DFT results

bond cleavage in N₂H₄* to yield NH₂NH* and H* on Mo(110) with an acetylacetonate adlayer of 2.3 ligands nm⁻², 1.75 nm² cell, acac: acetylacetonate / optB88-vdW//rev-vdW-DF2 (remark: the same calculation in rev-vdW-DF2 missed its lab check on clean surfaces' barriers; the layer has a lower arrangement that the search missed; the clean surface's cell may differ in width) / ΔΔE_TS (covered − clean, each vs. gas phase) 0.30 eV
monoclinic Ga₂O₃, Si incorporated on the Ga sublattice next to Li incorporated on the Ga sublattice, in its lowest form at each charge / HSE06 (remark: not checked against measurements) / relaxation volume ΔV_rel of the 0 charge state -2.7 Å³